cubic CdS(110) on a cubic InSb(110) substrate was studied in r2SCAN+rVV10, where its work of separation equals 0.445 J/m², its shortest distance across equals 2.52 Å and its interface dipole equals 0.470 eV.
the Y(0001)/SrF₂(111) interface was studied in r2SCAN+rVV10 (remark: this method failed a lab check: a work of adhesion's change between two substrates), where its work of separation equals 0.680 J/m², its work of adhesion (at most twice the metal's surface energy) equals 0.677 J/m² and its contact angle equals 116 degrees.
cubic Si(111) on a hexagonal K₃P(101̄0) substrate was studied in r2SCAN+rVV10, where its work of separation equals 1.18 J/m², its shortest distance across equals 2.27 Å and its interface dipole equals 2.93 eV.
trigonal ZrTe₂(0001) on an orthorhombic BaTiO₃(100) substrate was studied in r2SCAN+rVV10 (remark: this method failed a lab check: work of separation), where its work of separation equals 0.410 J/m².
Within r2SCAN+rVV10, monoclinic SrSiO₃(111̄) on an InSe(0001) (P6₃/mmc) substrate is found to have a work of separation of 0.260 J/m², a shortest distance across of 2.22 Å and an interface dipole of -0.241 eV.
tetragonal HfO₂(100) on a SiC(110) (F4̄3m) substrate was studied in r2SCAN+rVV10, where its work of separation equals 2.44 J/m², its shortest distance across equals 1.66 Å and its interface dipole equals -2.94 eV.
trigonal BaMg₂P₂(101̄1) on a tetragonal AgGaSe₂(110) substrate was studied in r2SCAN+rVV10, where its work of separation equals 0.603 J/m², its shortest distance across equals 2.36 Å and its interface dipole equals -1.86 eV.
tetragonal Sn(101) on a tetragonal Ti₂N(110) substrate was studied in r2SCAN+rVV10, where its work of separation equals 3.59 J/m², its shortest distance across equals 2.81 Å and its contact potential equals 0.763 eV.
Fm-3m RbH(100) on P42/mnm TiO2(100) was studied in r2SCAN+rVV10, where its work of separation equals 0.290 J/m², its shortest distance across equals 3.07 Å and its interface dipole equals -1.81 eV.
cubic Au(110) on a tetragonal CuInSe₂(110) substrate was studied in r2SCAN+rVV10 (remark: this method failed a lab check: work of separation), where its work of separation equals 1.23 J/m².
Within r2SCAN+rVV10, orthorhombic SrSnO₃(001) on a tetragonal CuInSe₂(110) substrate is found to have a work of separation of 1.20 J/m², a shortest distance across of 1.96 Å and an interface dipole of -0.533 eV.
trigonal La₂O₃(0001) on a tetragonal TlInSe₂(110) substrate was studied in r2SCAN+rVV10, where its work of separation equals 0.317 J/m², its shortest distance across equals 3.12 Å and its interface dipole equals 0.120 eV.
I-4 Ti3Ge(110) on Im-3m W(110) was studied in r2SCAN+rVV10, where its work of separation equals 4.38 J/m², its shortest distance across equals 2.54 Å and its contact potential equals -1.17 eV.
Within r2SCAN+rVV10, tetragonal Ti₅Si₄(001) on a cubic TiN(100) substrate is found to have a work of separation of 2.46 J/m², a shortest distance across of 1.90 Å and a contact potential of 0.740 eV.
tetragonal Ta₂Se(001) on a cubic Ir(111) substrate was studied in r2SCAN+rVV10, where its work of separation equals 1.41 J/m², its shortest distance across equals 2.47 Å and its contact potential equals -1.85 eV.
Within r2SCAN+rVV10, cubic Li₂Te(111) on a tetragonal La₂O₂Te(101) substrate, fit 2 is found to have a work of separation of 0.827 J/m², a shortest distance across of 1.88 Å and an interface dipole of 1.18 eV.